Calculated properties

NaZnP (sodium zinc phosphide) (P4/nmm) was studied in DFT-LDA, where its mean atomic volume equals 17.5 Å^3/atom.

zinc silicon nitride (R3m) (+0.75% equibiaxial strain in (0001)) was studied in SevenNet-l3i5+D3(BJ) (machine-learned potential), where its mean atomic volume equals 10.6 Å^3/atom.

Within PET-OMAD-S (machine-learned potential), Ba2AsCl (R-3m) is found to have a mean atomic volume of 35.4 Å^3/atom.

Within DFT-LDA, WAs (tungsten arsenide) (I4_1md) is found to have a mean atomic volume of 15.7 Å^3/atom.